First-principles data

Bi₂FeAlO₆ [R3], under uniaxial strain of +3% in the [0001] direction by GGA-PBE -> mean atomic volume 12.6 Å³/atom
NbW₃S₈ [P6̄m2], under uniaxial strain of +2% in the [0001] direction by GFN1-xTB (tight binding) -> mean atomic volume 17.2 Å³/atom